- BaSrYTaO6 (F-43m): r2SCAN meta-GGA density 6.61 g/cm³, energy above competing phases 37 meV/atom, cohesive energy 6.73 eV/atom
- NaRu3P3 (I4/mmm): r2SCAN+rVV10 density 6.24 g/cm³, energy above competing phases 41 meV/atom, cohesive energy 5.18 eV/atom, states at Fermi level 0.42 per eV per atom